{"formula": "ZnRe2O8", "sg": "P-3m1", "xc": "SevenNet-l3i5+D3(BJ) (machine-learned potential)", "formation enthalpy [eV per atom]": -1.57}
{"formula": "Cu2Ni3Ge2", "sg": "R-3m, No. 166", "case": "(10-11) surface plane, 10.1 Å thick", "xc": "HSE12s", "density of states N(E) averaged over approximately EF ± 0.2 eV [states/eV per atom]": 0.398}